Q: What does DFT-PBEsol give for the band of the Mo-N stretch of N bonded to C and Mo (mixed with the rock of CH3 bonded to C; C-N stretch of N bonded to C and Mo; one mode per cell) at the reacting site after the step O-H* + Mo(NtBu)2(NMe2)2 → O-Mo(NtBu)2(NMe2)* + HNMe2 on SiO2(101) (α-cristobalite, 4.9 single silanols/nm²) (simulation cell of 1.6 nm²) (remark: such values missed their lab check in r2SCAN+rVV10; the product may have lower forms)?
A: The harmonic wavenumber is 1095 cm^-1.

Q: What does B3LYP-D4/C-PCM give for the second Si–N cleavage intermediate of Si(OH)3-NHSiH3 (SiN_x cluster model) in water with OH⁻ as the attacking species (3 further explicit waters, etchant at 1 mol/L, associative path; at this point: adduct)?
A: The internuclear distance of the scissile Si–N bond to the leaving group is 2.089 Å.

Task: estimate the ωB97M-V//ωB97X-D3(BJ) result for the gas-phase dissociative ionization e⁻ + SiMe(SiH3) → Si(SiH3) + CH3⁺ + 2 e⁻ (remark: not checked against measurements).
Answer: thermochemical onset at 0 K 12.86 eV

Task: estimate the DFT-r2SCAN result for the 13 O atoms (those within 4 Å of the defect) at an O vacancy holding one H (charge -1; as H on metal; the missing O was bonded to 4 Zn; nearest metals Zn at 1.9 Å, Zn at 2.1 Å, Zn at 2.1 Å, Zn at 2.8 Å and Zn at 3.0 Å) in amorphous oxide with a metal composition of In:Ga:Zn = 1:1:4 (remark: not checked against measurements; a learned potential made the glass; it may ionize in a larger cell; metals trap two of the electrons, and in HSE06 such forms are almost never as stable as charge +1; without the cell's charged background, about 0.2 eV higher per unit of positive charge).
Answer: average defect-induced change in the initial-state O 1s binding energy of the same atoms -0.08 eV

Task: estimate the CCSD(T)//ωB97X-D3(BJ) result for gaseous TaH2 (name: tantalum dihydride) (remark: not checked against measurements; a ground state's spin is unsure; spin-contaminated; not a one-electron transition, so may not be a spectrum's first strong band).
Answer: vertical EA 0.98 eV

Q: What does HSE06 on r²SCAN geometries give for an In atom (bonded to 5 O and 1 H; to 6 O without the defect; 2.03 Å from the defect) at an O vacancy holding two H (charge 0; as two H on metals; the missing O was bonded to 1 In, 1 Ga and 2 Zn; nearest metals Zn at 1.7 Å, Ga at 1.9 Å, Zn at 2.3 Å, In at 2.4 Å and Zn at 3.5 Å) in amorphous oxide with a metal composition of In:Ga:Zn = 1:3:2 (remark: such values missed their lab check, which had only other elements; a learned potential made the glass)?
A: The ¹¹⁵In quadrupole coupling C_Q (eQV_zz/h) is 152 MHz.

Task: estimate the RPBE//r²SCAN+rVV10 result for the reaction H2O(g) → O(surface) + H2(g) on ruthenium (10-10) surface, bare before adsorption, with 2.2 × 10¹⁴ O atoms/cm² adsorbed (cell area 0.92 nm²) (remark: r2SCAN+rVV10 missed its lab check; r2SCAN+rVV10's magnetism here may be an artefact).
Answer: mean reaction energy between zero coverage and this coverage -0.05 eV

Task: estimate the one-shot HSE06 on r²SCAN+rVV10 orbitals and geometries result for a free-standing (-111) film of 4 cation layers cut from monoclinic (P21/c) HfO2 (bare) (remark: not checked against measurements).
Answer: surface energy per unit area (mean of both faces) 1.13 J/m2 and E_rel (reference: bulk monoclinic P21/c) 383.6 meV per cation

Q: What does optB86b-vdW on r²SCAN geometries give for a neutral missing titanium atom in NTi2 in P4_2/mnm, no. 136 (remark: not checked against measurements)?
A: The formation energy relative to bulk Ti is 3.94 eV.

Q: What does DFT-r2SCAN give for a zinc–carbon defect pair (Zn_Si–C_Si) in Si (charge -1, Cs but nearly C3v symmetry, atom: the defect's C, with 3 Si and 1 Zn as neighbours)?
A: The maximum eigenvalue of the atom's 3×3 on-site Hessian block (all other atoms frozen) is 16.7 eV/Å², the on-site IFC (intermediate axis, other atoms fixed) is 16.1 eV/Å² and the lowest eigenvalue of the single-atom Hessian (all other atoms frozen) is 10.6 eV/Å².

Q: What does transition-state theory on optB88-vdW//r²SCAN+rVV10 give for the reaction [C6H4N3]* + HfCl4 → Cl* + [C6H4N3]HfCl3 at a full inhibitor layer of benzotriazole (bound by benzotriazole + NH2* → C6H4N3* + NH3; 3.4 per nm²), less one molecule per cell, on a-Si3N4 with 4.3 NH2/nm² and 4.3 NH/nm² (surface cell area 1.16 nm², p = 10 Pa) (remark: not checked against measurements; an unconfirmed saddle; its edge-sharing tetrahedra may be unusually reactive; one patch of a glass that a learned potential made; the slab has a lower form; with estimated vibrations)?
A: The Arrhenius activation energy of the reaction from the adsorbed state at 250 °C is 0.80 eV, the lg(k/s⁻¹) for the reaction starting from the adsorbed state, 250 °C is 5.4, the common logarithm of the rate coefficient for the reverse process (per second) at 250 °C is 8.9 and the log10 of the fraction of impinging molecules that react at 250 °C is -2.0.

Q: What does r²SCAN with semicore states give for an In atom (bonded to 5 O at 1.99 to 2.31 Å) in amorphous indium gallium oxide with an atomic In:Ga ratio of 3:1 (pristine, quenched model 4) (remark: such values missed their lab check, which had only other elements; a learned potential made the glass)?
A: The ¹¹⁵In quadrupole coupling C_Q (eQV_zz/h) is -444 MHz.

Task: estimate the rev-vdW-DF2 on r²SCAN+rVV10 geometries result for one F atom on free-standing monolayer 1H-MoS2 with O in place of one S of the upper face (at the transition state for passing through).
Answer: magnetic moment from the integrated net spin density 1 μ_B

Task: estimate the RPBE result for an ordered alloy with arsenic at a site fraction x = 1/8 on the nitrogen sublattice of AlN in P6_3mc, no. 186 (WZ structure, P3m1 Al8N7As cell, charge state q = 0, (10-10)[-12-10] shear loading, other σij = 0) (remark: not checked against measurements; earlier instabilities weren't tested).
Answer: ideal shear strength τ_max (first peak of true stress vs. strain) 11.6 GPa, engineering shear strain at peak shear stress 24.5 % and Δτ_ideal/τ_ideal(pure host) -35.7 %

Q: What does ωB97M-V/C-PCM//B3LYP-D4 with no outer waters give for the reaction [Co(H2O)6]²⁺ + C5H10NO2S⁻ ⇌ [Co(C5H10NO2S)(H2O)3]⁺ + 3 H2O in aqueous solution (ligand, in any protonation state: L-methioninate) (remark: the same calculation in ωB97M-V/SMD missed its lab check)?
A: The log10 of the stability constant at 25 °C is 19.4.

Task: estimate the ωB97M-V/SMD//B3LYP-D4 result for HF-mediated Si–O bond scission in the SiO2 model cluster SiF3-OSi(OH)F2 in water (microsolvated by 3 extra waters, 1 mol/L etchant, associative route) (remark: this method missed its lab check).
Answer: ΔG(separated reactants → reactant complex) at 25 °C 15.5 kJ mol⁻¹, relative Gibbs energy of TS1 (Si-F bond forming and H transfer, 25 °C, separated reactants taken as zero) 20.8 kJ mol⁻¹, ΔG(INT1, adduct) at 25 °C relative to separated reactants -12.1 kJ mol⁻¹, Gibbs free energy of TS2 (Si–O bond formation) relative to the separated reactants at 25 °C 6.5 kJ mol⁻¹, free energy of intermediate 2 (an adduct) with respect to the isolated reactants at 25 °C 3.5 kJ mol⁻¹ and Gibbs free energy of the third intermediate (adduct) relative to the separated reactants at 25 °C -9.3 kJ mol⁻¹